Calculated properties

| compound | case | theory | remark | shortest bond from adsorbate O to surface Mo [Å] |
|---|---|---|---|---|
| atomic oxygen adsorbed on molybdenum (321) with oxygen preadsorbed at 13.2 atoms/nm² | 1.67 nm² cell | rev-vdW-DF2 | the layer rearranges into a lower form than its reference | 1.98 |